Computed values

[harmonic transition-state theory on r2SCAN+rVV10//rev-vdW-DF2] the reaction cod* → cyclo[CH2CH2CHCHCH2CHCHCH]* + H* on Al-terminated θ-CuAl2(001), cod: 1,5-cyclooctadiene (remark: the same calculation in rev-vdW-DF2 missed its lab check on barriers): log10 of the forward rate coefficient in s⁻¹ at 200 °C = -1.3, log10 of the forward rate coefficient in s⁻¹ at 300 °C = 1.1, log10 of the forward rate coefficient in s⁻¹ at 400 °C = 2.7, log10 of the reverse rate constant in s⁻¹ at 300 °C, per site at unit coverages = 3.9, reactive sticking coefficient at 300 °C (log10) = -4.0
[harmonic transition-state theory on rev-vdW-DF2] decomposition of adsorbed Al(CH₃)₂Cl to adsorbed Al(CH₃)Cl and adsorbed CH₃ on Al/Sc-terminated Al₃Sc(111) (remark: this method missed its lab check on barriers): log10 of the forward rate coefficient in s⁻¹ at 200 °C = 7.6, log10 of the forward rate coefficient in s⁻¹ at 300 °C = 8.4, log10 of the forward rate coefficient in s⁻¹ at 400 °C = 9.0, log10 of the reverse rate constant in s⁻¹ at 300 °C, per site at unit coverages = 7.4, reactive sticking coefficient at 300 °C (log10) = 0.0
[harmonic transition-state theory on optB88-vdW//rev-vdW-DF2] the reaction RuCl2(CO)3* → RuCl2(CO)2* + CO* on Al-terminated RuAl(100) (remark: the same calculation in rev-vdW-DF2 missed its lab check on barriers; it probably has a faster way to split): log10 of the forward rate coefficient in s⁻¹ at 200 °C = 3.0, log10 of the forward rate coefficient in s⁻¹ at 300 °C = 4.5, log10 of the forward rate coefficient in s⁻¹ at 400 °C = 5.5, log10 of the reverse rate constant in s⁻¹ at 300 °C, per site at unit coverages = 3.8, reactive sticking coefficient at 300 °C (log10) = 0.0
[harmonic transition-state theory on rev-vdW-DF2] the reaction Al(CH3)* + H* → Al* + CH4* on Ru(10-15) (remark: this method missed its lab check on barriers): log10 of the forward rate constant in site⁻¹ s⁻¹ at 200 °C and unit coverages = -1.7, log10 of the forward rate constant in site⁻¹ s⁻¹ at 300 °C and unit coverages = 0.8, log10 of the forward rate constant in site⁻¹ s⁻¹ at 400 °C and unit coverages = 2.6, log10 of the reverse rate constant in s⁻¹ at 300 °C, per site at unit coverages = 2.8
[harmonic transition-state theory on rev-vdW-DF2] elementary step *SiI₂N(C(CH₃)(NCH(CH₃)₂))(CH(CH₃)₂) → *SiI₂ + *iPr-amd on the Si termination of CoSi₂(111), iPr-amd: N,N'-diisopropylacetamidinate (remark: this method missed its lab check on barriers): log10 of the forward rate coefficient in s⁻¹ at 200 °C = 4.2, log10 of the forward rate coefficient in s⁻¹ at 300 °C = 5.7, log10 of the forward rate coefficient in s⁻¹ at 400 °C = 6.8, log10 of the reverse rate constant in s⁻¹ at 300 °C, per site at unit coverages = 3.7
[harmonic transition-state theory on optB88-vdW//rev-vdW-DF2] reaction Ir(EtCp)(cod)* → Ir(cyclo[CCH2CH2CHCHCH2CH2CH])(EtCp)* + H* on Ir(111) precovered with 5.0 O per nm², 1.61 nm² cell, cod: 1,5-cyclooctadiene (remark: the same calculation in rev-vdW-DF2 missed its lab check on clean surfaces' barriers; the barrier may be too high, as the path starts above the reactants' lowest state; may be too fast, as any rise to the separated fragments isn't counted): log10 of the forward rate coefficient in s⁻¹ at 200 °C = 4.3, log10 of the forward rate coefficient in s⁻¹ at 300 °C = 5.9, log10 of the forward rate coefficient in s⁻¹ at 400 °C = 7.0
[harmonic transition-state theory on r2SCAN+rVV10//rev-vdW-DF2] CH₂OH* dissociation to HCHO* + H* at the (211) surface of rhodium (remark: the same calculation in rev-vdW-DF2 missed its lab check on barriers; the slab's lower magnetic state isn't used): log10 of the forward rate coefficient in s⁻¹ at 200 °C = 8.2, log10 of the forward rate coefficient in s⁻¹ at 300 °C = 9.0, log10 of the forward rate coefficient in s⁻¹ at 400 °C = 9.6, log10 of the reverse rate constant in s⁻¹ at 300 °C, per site at unit coverages = 5.1
[harmonic transition-state theory on optB88-vdW//rev-vdW-DF2] the reaction MoO2Br2* → MoO2Br* + Br* on Si-terminated tetragonal MoSi2(112) (remark: the same calculation in rev-vdW-DF2 missed its lab check on barriers): log10 of the forward rate coefficient in s⁻¹ at 200 °C = 11.1, log10 of the forward rate coefficient in s⁻¹ at 300 °C = 11.3, log10 of the forward rate coefficient in s⁻¹ at 400 °C = 11.5, reactive sticking coefficient at 300 °C (log10) = 0.0